DFT results

compound & system & theory & remark & result \\
\hline
BN(C(CH3)(NCH3))(CH3) adsorbed at the (10-15) facet of Ru & - & r2SCAN+rVV10//rev-vdW-DF2 & the same calculation in rev-vdW-DF2 missed its lab check & E_form using BH3, NH3, CH4 and H2 gases as references 0.30 eV \\
amorphous InGaZnO4 of low density (4.75 g/cm³) & In atom (neighbours O at 2.07, 2.08, 2.09 and 2.15 Å; nearest metal Ga at 3.12 Å; 2.27 Å from the defect) at an O vacancy (charge +1; the missing O was bonded to 3 In; nearest metals In at 2.0 Å, In at 2.3 Å, In at 2.4 Å, Ga at 3.3 Å and Ga at 3.7 Å) & HSE06 on r2SCAN geometries & a learned potential made the glass; this form is never the stable one in HSE06 & local s spin magnetization inside the PAW sphere 0.021 electrons; p-orbital spin population in the atom's PAW sphere 0.020 electrons; d contribution to the atomic spin moment inside the PAW sphere 0.012 electrons \\
benzaldehyde adsorbed on bare α-MoO3(010) & coverage 0.77 per nm², intact & r2SCAN+rVV10 & - & surface deformation energy 0.07 eV; ΔE_def of the adsorbate 0.02 eV; interaction term of the adsorption energy, with adsorbate and surface in their deformed geometries -0.62 eV; nonlocal dispersion component of E_ads -0.28 eV \\
Rh_3 supported on CH3-passivated Si(111), every top-layer Si atom capped by a single CH3 & lowest form found, unreacted with the surface & r2SCAN+rVV10 & this method missed its lab check; may include a change of the surface itself; an atom lies within the surface; includes the cost of raising sunken adatoms to the surface; rests on an intact structure that is metastable against reacting with the surface & reaction energy for cluster(N) → cluster(N−1) + isolated adatom, all adsorbed -1.57 eV \\
freestanding anatase-phase (I41/amd) TiO2 nanosheet with (112) faces and 6 cation layers & with 1 H2O taken up on each face per 29 Å² cell & one-shot HSE06 on r2SCAN+rVV10 orbitals and geometries & the same calculation in r2SCAN+rVV10 missed its lab check & γ_surf (mean of both faces, relative to the crystal and free H2O at 0 K) 0.28 J/m^2; ΔE_ads per H2O vs. the bare slab (exothermic if negative) -1.048 eV \\
SiO2 film on the Si(001) substrate in model 2 & Si atom (bonded to 3 O at 1.61 to 1.63 Å and 1 Si at 2.33 Å; 3.1 Å from the defect's centre; 0.6 Å into the amorphous SiO2 from the interface) at a Si dangling bond (backed by three O) (charge 0; spin moment 1 μB; 2.6 Å into the amorphous SiO2 from the interface) in a stack & r2SCAN ΔSCF on HSE06 geometries & atoms' shifts narrowly missed their lab check; one small model of the interface; the mean of any spin-split line; the frozen core made Si's shifts 12% too large in test molecules; includes this model's interface dipole & binding-energy shift of the Si 2p photoemission line from its mean position in the defect-free Si interior 2.56 eV \\
β-Si3N4 (0001) surface with NH2 and NH densities of 6.0 and 6.0 nm⁻², respectively & reaction N-H* + W(NtBu)2(NMe2)2 → N-W(NtBu)2(NMe2)* + HNMe2 (first ligand exchange), 1.50 nm² cell & r2SCAN+rVV10 & - & d(H–N) at the TS (bond formed) 1.26 Å; d(W–N) at the TS (bond formed) 2.29 Å; d(N–H) at the TS (bond cleaved) 1.34 Å; d(W–N) at the TS (bond cleaved) 2.20 Å; lower-bound estimate of the transition structure's imaginary frequency 1252 cm⁻¹ \\
bare Cu(111) surface & reaction HfCl4 → HfCl3* + Cl* at a full inhibitor layer of pyrrole (bound by pyrrole → C4H4N* + ½ H2; 4.0 per nm²), less one molecule per cell,, 1.48 nm² cell, gas at 10 Pa & transition-state theory on optB88-vdW//r2SCAN+rVV10 & not checked against measurements; an unconfirmed saddle; the inhibitors move aside, over an unknown barrier; with estimated vibrations & Arrhenius Ea of the reaction from the adsorbed state at 250 °C 1.16 eV; log10 of the surface reaction rate constant relative to the adsorbed state, k in s⁻¹, T = 250 °C 1.9; log10 of the reverse rate constant in s⁻¹ at 250 °C 5.9; log10 of the site-normalised forward rate (s⁻¹) at 250 °C, reverse step neglected 1.9 \\
gaseous RuOI2 & name: diiodooxoruthenium & CCSD(T)//ωB97X-D3(BJ) & not checked against measurements; probably a little low, as the bonds to iodine come out too short & vertical detachment energy of the anion 3.12 eV \\
Pt(MeCp)Me3 adsorbed on chlorinated monoclinic HfO2(-111), with 2.3 terminal Cl and 6.9 bridging Cl per nm² & coverage 0.76 per nm², intact & r2SCAN+rVV10 & - & surface deformation energy 0.01 eV; ΔE_def of the adsorbate 0.03 eV; interaction term of the adsorption energy, with adsorbate and surface in their deformed geometries -0.64 eV; nonlocal dispersion component of E_ads -0.48 eV \\
hydroxyl-terminated α-Al2O3(0001) at a bridging OH coverage of 15.3 nm⁻² & surface Al atom (bonded to 5 O; 1.4 Å below the adsorbate-free surface's top heavy atom) beside intact adsorbed TaCl5, coverage 0.73 per nm² & HSE06 ΔSCF on r2SCAN+rVV10 geometries & its lab check passed, but had no case like this; a bond of the surface opens & Al 2p3/2 binding energy shift relative to the substrate peak 0.48 eV \\
amorphous HfO2 film on a monolayer of WS2 & O atom (bonded to 3 Hf at 2.06 to 2.11 Å; 1.5 Å into the amorphous HfO2 from the interface) in a stack & HSE06 on HSE06+D3(BJ) geometries & one small model of the interface & IAO partial charge on O in the ground state -0.79 e \\
amorphous oxide of In and Zn in the atomic ratio 1:5 & O atom (bonded to 4 Zn; to 1 In and 3 Zn without the defect; 1.86 Å from the defect) at an O vacancy holding one H (charge +1; as H on metal; the missing O was bonded to 1 In and 4 Zn; nearest metals Zn at 1.8 Å, Zn at 2.2 Å, In at 2.2 Å, Zn at 2.6 Å and Zn at 2.7 Å) & LAK on r2SCAN geometries & such values missed their lab check; a learned potential made the glass & ¹⁷O NMR quadrupolar coupling parameter C_Q -2.70 MHz \\
zinc oxide (ZnO) & substitutional vanadium impurity at the Zn site, charge +2, spin 1/2, about Cs symmetry, nucleus: Zn with 4 O at 1.93 to 2.09 Å, 3.31 Å from the atom with the most spin, mean of 2 alike & HSE06 & - & zinc-67 nuclear quadrupole coupling constant (NQCC) 22.4 MHz; asymmetry parameter η 0.16; spin density integrated over the atom's Voronoi cell 0.003 electrons; integrated s spin density inside the atomic PAW sphere 0.001 electrons; p-orbital spin population in the atom's PAW sphere 0.001 electrons \\
gaseous SiH(iBu) & name: hydrido(isobutyl)silicon & ωB97M-V//ωB97X-D3(BJ) & not checked against measurements & adiabatic electron affinity EA_ad 0.70 eV \\
the gas-phase ion-pair formation e⁻ + AlMe(NiPr2) → Al(NiPr2)⁺ + CH3⁻ + e⁻ & - & r2SCAN-D4//ωB97X-D3(BJ) & not checked against measurements & thermodynamic threshold (T = 0 K) 9.00 eV \\